Computed values

the reaction SiCl2CH3* → SiClCH3* + Cl* on Mo/Si-terminated tetragonal MoSi2(110) by r²SCAN+rVV10//rev-vdW-DF2 (remark: not checked against measurements) -> reaction energy (each species adsorbed separately) -0.35 eV
bare bixbyite Y2O3(111), etch step *OH + *OH → *O + H2O(g) (H2O forming from OH and a neighbouring OH; once the site has reacted with 2 HCl), 1.94 nm² cell by rev-vdW-DF2//r²SCAN+rVV10 (remark: not checked against measurements; other bonds change too; the initial surface may have a lower form) -> reaction energy (to the separated products, at the best site found) 2.75 eV
dried amorphous SiO2, with strained, exposed Si and 1.4 free OH per nm², reaction O-H* + WF6 → O-WF5* + HF (first ligand exchange), periodic cell with a 1.45 nm² cross section by HSE06-D3(BJ)//r²SCAN+rVV10 with a ωB97M-V cluster correction (remark: not checked against measurements; one patch of a glass that a learned potential made) -> reaction energy (from the separated reactants to the separated products) -0.36 eV, reaction energy (from the separated reactants to the adsorbed products, before desorption) -0.79 eV, desorption energy of the gaseous product 0.43 eV
the reaction CCHCC(O)CH2CH2CC* → CH2C(O)CCHC* + CH2CC* on Ir(100) by RPBE//rev-vdW-DF2 (remark: not checked against measurements) -> reaction energy (each species adsorbed separately) -0.14 eV
decomposition of adsorbed CHCCHCH(O)CC to adsorbed CHCCHCHO and adsorbed C2 on the Rh(100) surface by optB88-vdW//rev-vdW-DF2 (remark: not checked against measurements) -> reaction energy (each species adsorbed separately) 0.05 eV
surface reaction SiH₂Cl₂* → SiH₂Cl* + Cl* over CoSi(100) (Co/Si termination) at an acac coverage of 2.6 per nm², 1.56 nm² cell, acac: acetylacetonate by RPBE//rev-vdW-DF2 (remark: not checked against measurements; it may split as it lands) -> reaction energy (each species adsorbed separately) 0.01 eV
reaction SiH₂N(C(CH₃)(NCH₃))(CH₃)* ⟶ Me-amd* + SiH₂* on a NiSi(010) slab terminated by Ni and Si (cell axes ordered b < a < c), Me-amd: N,N'-dimethylacetamidinate by RPBE//rev-vdW-DF2 (remark: not checked against measurements) -> reaction energy (each species adsorbed separately) -1.07 eV
Co(0001) with a terrace Cl coverage of 4.8 nm⁻², etch step *CoCl + *Cl → CoCl2(g) (the Co is an adatom, and takes Cl from the terrace), lateral cell area of 0.84 nm² by rev-vdW-DF2//r²SCAN+rVV10 (remark: not checked against measurements) -> reaction energy (to the adsorbed products, before desorption) -0.14 eV, reaction energy (to the adsorbed product in its lowest form found) -0.25 eV